formula  symmetry  system  theory  remark  result
Ga2SiS  I-42d  Mn on the Ga site (MnGa), Δμ at the growth limit of lowest defect ΔH_f  r2SCAN with HSE06 band edges  further charges may be stable  formation energy at the VBM for charge state 0 1.28 eV
AgBiF4  P4/mmm  Zr on the Bi site (ZrBi), Δμ at the growth limit of lowest defect ΔH_f  r2SCAN with HSE06 band edges  further charges may be stable  formation energy with the Fermi level at midgap 1.03 eV
YScC  P3m1  -  r2SCAN+rVV10  -  maximum ρλ over the transport axes 95.6 ×10⁻¹⁶ Ω m²
La2IrAgC  P4/mmm  -  r2SCAN  -  zz component of the Ir electric-field-gradient tensor in its principal axis system -69.0 ×10²¹ V/m²; electric field gradient asymmetry η at the iridium nucleus 0.00
CuB0.25Fe0.75S2  I-42d  random alloy  HSE06  -  calculated band-gap energy 1.54 eV
ordered Ga0.5Al0.5P  P-4m2  Al interstitial (Al_i), Δμ at the growth limit of lowest defect ΔH_f  r2SCAN with HSE06 band edges  further charges may be stable  formation energy at the VBM for charge state +2 1.21 eV; formation energy at the VBM for charge state +1 1.81 eV
ZnMnInS4  Imma  -  r2SCAN+SOC  -  magnetocrystalline anisotropy K 0.070 MJ/m³; E_MAE 0.061 meV per magnetic atom; μ₀H_K 0.53 T; dimensionless magnetic hardness (κ) 0.89; upper bound on (BH)_max 22 kJ/m³
KHgSbSe3  P21/m  -  r2SCAN+rVV10  -  absolute value of the nuclear quadrupole coupling constant of mercury 142 MHz; highest nuclear quadrupole resonance frequency of mercury 71.7 MHz